DFT results

formula, space group, system, functional, result, experiment
ZrScSrN3, P21/m, -, DFT-r2SCAN, net spin moment 0.00 Bohr magnetons per atom, -
orthorhombic chrome carbide, -, -, DFT-r2SCAN, formation energy 0.00 eV atom⁻¹, "formation enthalpy -87.8 kJ/mol (orthorhombic, 298 K)"
MnAl3Ge, P-1, no spin, DFT-r2SCAN, calculated density 4.72 g cm⁻³; E_coh per atom 3.53 eV atom⁻¹; DOS at the Fermi level 0.498 per eV per atom, -
Al7Ta2Sc7, Fmm2, -, DFT-r2SCAN, calculated energy band gap 0.00 eV, -
Mn3BeO4, P-43m, -, r²SCAN+U, calculated Eg (direct) 1.64 eV, -
WGa2N4, R-3, -, r²SCAN+rVV10, calculated density 6.61 g cm⁻³; E_compound − E_competing phases 118 meV atom⁻¹; E_coh per atom 5.32 eV atom⁻¹, -
CdCuYAs2, P3m1, -, r²SCAN+U, calculated Eg (direct) 0.89 eV, -
NaTi(CN2)2, R-3m, -, DFT-r2SCAN, calculated density 2.70 g cm⁻³; E_compound − E_competing phases 106 meV atom⁻¹; E_coh per atom 5.59 eV atom⁻¹, -